First-principles data

- KBi2NbO6 (C2/m): PBEsol polycrystalline transverse sound velocity 2.078 km s⁻¹, ΘD (elastic) 276.9 K
- MgScAlHfN4 (P2/m): PET-OMAD-S (machine-learned potential) polycrystalline transverse sound velocity 4.731 km s⁻¹, ΘD (elastic) 715.6 K
- tetragonal Co₅Li (P4/mmm): PBEsol polycrystalline transverse sound velocity 3.077 km s⁻¹, ΘD (elastic) 460.9 K
- tetragonal CuAgCoBr₄ (I4̄): SevenNet-0 (machine-learned potential) polycrystalline transverse sound velocity 1.081 km s⁻¹, ΘD (elastic) 117.5 K
- cubic Mg₄Cu₄SnSb₃ (P4̄3m): PET-OMAD-S (machine-learned potential) polycrystalline transverse sound velocity 2.577 km s⁻¹, ΘD (elastic) 317.4 K
- triclinic Sn₃As₂SeS₅ (P1): PET-OMat-S (machine-learned potential) polycrystalline transverse sound velocity 1.737 km s⁻¹, ΘD (elastic) 194.3 K
- ZrRhNiCu (Pmmm): HSEsol polycrystalline transverse sound velocity 3.067 km s⁻¹, ΘD (elastic) 427.4 K
- monoclinic Cd₂SnSeS₃ (Cm): PET-OMat-S (machine-learned potential) polycrystalline transverse sound velocity 1.742 km s⁻¹, ΘD (elastic) 189.0 K